When the (0001) facet of Ag8Cu [R-3] (thickness t = 13.8 Å) is calculated with HISS, the work function Φ is 4.30 eV. When the (010) facet of MoCoGe4 [Pmc2_1] (thickness t = 16.1 Å) is calculated with HSE06 (remark: doubtful: the cells may differ in a second way, such as a distortion that only some of them made, so their differences needn't come from the stated change), the work function Φ is 4.36 eV. We ran HISS on the (111) facet of L12 TaRh3 (thickness t = 13.3 Å) and found that its work function Φ is 4.80 eV. We ran HSE06 on the (001) facet of SrAgBi [P4/nmm] (thickness t = 22.5 Å) and found that its work function Φ is 2.58 eV. We ran HSE06 on the (110) facet of HfTiCu [P4/nmm] (thickness t = 10.8 Å) and found that its work function Φ is 3.92 eV. When Se substituting for S (site 1 of 3) in a sheet of FeNb2S6 (1 in 18) is calculated with r²SCAN+rVV10 (remark: doubtful), the work function Φ is 5.62 eV. When the (10-11) surface of ZrCr6Ge6 [P6/mmm] (7.6 Å film) is calculated with r²SCAN+rVV10 (remark: doubtful), the work function Φ is 4.61 eV. When the (001) facet of ScPdSi [Pnma] (thickness t = 14.9 Å) is calculated with MS0, the work function Φ is 3.28 eV.